Computed values

silicon dicarbodiimide in Pn-3m was studied in rev-vdW-DF2, where its ΔEf equals -0.2 eV atom⁻¹.
Within r²SCAN+rVV10, Au4SiSe4 in I-42m is found to have a G of 17 GPa and a Young's modulus (Y) of 44 GPa.